Computed values

MgMnRh2C (space group P4/mmm); r2SCAN; mean imaginary dielectric constant ε₂ due to interband transitions at wavelengths of 800 to 2500 nm: 23
Pd8Zn2Bi (space group C2/m, no. 12); r2SCAN; mean imaginary dielectric constant ε₂ due to interband transitions at wavelengths of 800 to 2500 nm: 47
ordered ScSb0.5P0.5 (space group P6_3/mmc, no. 194); r2SCAN; mean imaginary dielectric constant ε₂ due to interband transitions at wavelengths of 800 to 2500 nm: 13
CrAl3 (space group I4/mmm); r2SCAN; mean imaginary dielectric constant ε₂ due to interband transitions at wavelengths of 800 to 2500 nm: 30
Pd3AuBi2Sb6 (space group R-3, no. 148); r2SCAN; mean imaginary dielectric constant ε₂ due to interband transitions at wavelengths of 800 to 2500 nm: 44
PaCuSi (space group P6_3/mmc, no. 194); r2SCAN; mean imaginary dielectric constant ε₂ due to interband transitions at wavelengths of 800 to 2500 nm: 38
ScPdSn (space group P-62m); r2SCAN; mean imaginary dielectric constant ε₂ due to interband transitions at wavelengths of 800 to 2500 nm: 24
ScZrP (space group P-62m, no. 189); r2SCAN; mean imaginary dielectric constant ε₂ due to interband transitions at wavelengths of 800 to 2500 nm: 19